Calculated properties

- (010)-oriented RuAl₂ surface (Fddd, no. 70), 6.0 Å thick: PBEsol surface energy γ 2.60 J/m^2
- (112̄0)-oriented TlCoBiCl₆ surface (P312, no. 149), 10.0 Å thick: PET-OMat-S (machine-learned potential) surface energy γ 0.11 J/m^2